DFT results

With r²SCAN, we obtain for Ta₄CP [C2/m] an average distance from the P site to its 6 nearest neighbors of 2.381 Å.

With r²SCAN, we obtain for Sr₂SbSnP [P2₁/m] an average distance from the P site to its 6 nearest neighbors of 2.961 Å.

Calculations on PSeCl [P2₁/m] with rVV10 yield an average distance from the P site to its 6 nearest neighbors of 2.632 Å.